{"compound": "tetragonal RbInF₂Cl₂", "space_group": "P4/mmm", "method": "DFT (PBEsol)", "refractive index at 193 nm": 1.708, "extinction coefficient at 193 nm": 0.287, "long-wavelength refractive index (mean over directions)": 1.628, "birefringence (extraordinary less ordinary index)": 0.149}
{"compound": "Sr2MgSe3", "space_group": "Immm", "method": "DFT (PBEsol)", "refractive index at 193 nm": 1.932, "extinction coefficient at 193 nm": 1.976, "long-wavelength refractive index (mean over directions)": 2.440}
{"compound": "cubic Ca-Hf-Ir-Al compound CaHfIrAl", "space_group": "F-43m", "method": "DFT (PBEsol)", "refractive index at 193 nm": 1.386, "extinction coefficient at 193 nm": 2.224, "long-wavelength refractive index (mean over directions)": 4.598, "birefringence (extraordinary less ordinary index)": 0.000}
{"compound": "RbLi2CuSe2", "space_group": "I4mm", "method": "DFT (PBEsol)", "refractive index at 193 nm": 1.555, "extinction coefficient at 193 nm": 1.556, "long-wavelength refractive index (mean over directions)": 2.126, "birefringence (extraordinary less ordinary index)": 0.283}
{"compound": "rhombohedral yttrium lithium oxide YLiO₂", "space_group": "R-3m", "method": "DFT (PBEsol)", "refractive index at 193 nm": 2.050, "extinction coefficient at 193 nm": 1.289, "long-wavelength refractive index (mean over directions)": 1.863, "birefringence (extraordinary less ordinary index)": -0.237}
{"compound": "rhombohedral yttrium gold oxide YAuO₂", "space_group": "R-3m", "method": "r2SCAN meta-GGA", "remark": "doubtful: two programs disagree under PBEsol", "refractive index at 193 nm": 2.038}
{"compound": "trigonal KAsS₂", "space_group": "P-3m1", "method": "DFT (PBEsol)", "refractive index at 193 nm": 0.703, "extinction coefficient at 193 nm": 1.452, "long-wavelength refractive index (mean over directions)": 3.186}
{"compound": "cubic rubidium lithium oxide RbLiO", "space_group": "F-43m", "method": "DFT (PBEsol)", "refractive index at 193 nm": 1.646, "extinction coefficient at 193 nm": 0.970, "long-wavelength refractive index (mean over directions)": 1.887, "birefringence (extraordinary less ordinary index)": 0.000}